Task: estimate the r2SCAN meta-GGA result for 90° Shockley partials in SiC in No. 216 (Burgers vector 1/6⟨112⟩, line along ⟨110⟩, glide plane (111), core structure: glide set, with the double-period reconstruction, dipole array with cores 15 Å apart) (remark: not checked against measurements).
Answer: shortest Si-C bond length at the C core 1.82 Å, maximum Si–C bond length at the C core 2.01 Å, minimum C-C bond length at the C core 1.68 Å and d_max(C–C) at the C core 1.69 Å